Compound & Space group & System & Method & Remark & γ_surf [J/m^2] & experiment \\
\hline
(10-10) MgPb3S4 surface & R-3m & 5.8 Å film & DFT (PBEsol) & - & 0.52 & - \\
(10-10) CrNi5 surface & P-62m & 11.0 Å film & MEAM (force field) & - & 1.96 & - \\
(1 0 0) WMnNi2 surface & I4/mmm & 5.3 Å film & DFT (PBEsol) & - & 2.94 & - \\
Nb4AlC2P & P-6m2 & (11-20) surface, 7.9 Å film & DFT (PBEsol) & - & 2.81 & - \\
(0 0 1) CdO surface & Fm-3m & 21.2 Å film & r2SCAN+D4 & - & 0.92 & CdO (Fm-3m): mean surface energy = 0.5 J/m² (rough surface enthalpy from heat of dissolution of powder, heat of solution calorimetry) \\
V2Ti2O7 & P-1 & (010) surface, 5.0 Å film & r2SCAN+rVV10 & doubtful: it includes the strain energy of another functional's geometry & 0.99 & - \\
(1 1 0) Hf4PdCu surface & P4/mmm & 4.5 Å film & HSE06 hybrid DFT & doubtful: it includes the strain energy of another functional's geometry & 1.92 & - \\
(11-20) PdNi7 surface & R-3m & 3.8 Å film & r2SCAN meta-GGA & - & 2.21 & - \\
(1 1 0) NbNiSn surface & F-43m & 12.6 Å film & optB86b-vdW & doubtful: it includes the strain energy of another functional's geometry & 1.60 & - \\
(1 0 0) ordered Hg0.75Zn0.25Se surface & I-42m & 12.0 Å film & DFT-LDA & doubtful: it includes the strain energy of another functional's geometry & 0.76 & - \\
(1 0 1) Sc3Pd2 surface & P4/mmm & 12.8 Å film & DFT (PBEsol) & - & 1.63 & - \\
(10-10) Y2Ir3Ga surface & P63/mmc & 14.2 Å film & PET-MAD-S 1.6 (machine-learned potential) & - & 2.03 & - \\
(0001) NbNi3 surface & P63/mmc & 8.5 Å film & PET-OMat-S (machine-learned potential) & - & 2.03 & - \\
(0 1 0) FeBi2SnO6 surface & P21/c & 9.0 Å film & r2SCAN meta-GGA & - & 0.75 & - \\
(1 0 0) ThIrSi3 surface & I4mm & 4.2 Å film & r2SCAN+D3(BJ)-ATM+SOC & - & 1.63 & - \\
(10-11) Zr3O2 surface & R-3c & 11.5 Å film & DFT (PBEsol) & - & 1.87 & - \\